| crystal | space group | system | functional | density of states within about 0.4 eV of the Fermi energy [states/eV per atom] |
|---|---|---|---|---|
| A15 PtMo3 | No. 223 | Pt-site As, 1 in 8 | PBEsol | 0.895 |
| Sn3Ni2 | No. 194 | - | HSE06 | 0.255 |